Calculated properties

Crystal  Case  Functional  Remark  Energy change of the surface reaction, each species adsorbed on its own [eV]
the reaction chd* → cyclo[CH2CHCHCHCHCH]* + H* on Mo(111)  chd: 1,3-cyclohexadiene  RPBE//rev-vdW-DF2  not checked against measurements  -0.17
reaction Ru(Me-amd)2(CO)2* + O* → Ru(CH3NC(CH3)NCH2)(Me-amd)(CO)2* + OH* on Ru(0001)  Me-amd: N,N'-dimethylacetamidinate  rev-vdW-DF2  this method puts whole depositions too far uphill  -0.83